Calculated properties

r²SCAN run on Pd2Ag in No. 12 finished: average volume per atom = 15.7 Å^3/atom
r²SCAN+U run on NaMn2VF8 in No. 65 finished: occupation n_3d per Mn atom = 5.1, centre of gravity of the occupied Mn 3d states with respect to the top of the valence band = -1.95 eV, occupation n_3d per V atom = 2.9, centre of gravity of the occupied V 3d states with respect to the top of the valence band = -2.16 eV, occupation n_2p per F atom = 5.7, centre of gravity of the occupied F 2p states with respect to the top of the valence band = -4.60 eV